First-principles data

We ran hybrid DFT (HSE06) on Ba2RuTaO6 [P4/mmm, no. 123] and found that its magnetic moment is 0.1 μB per atom. When MnSn [P213] is calculated with DFT (LDA), the magnetic moment is 1.2 μB per atom.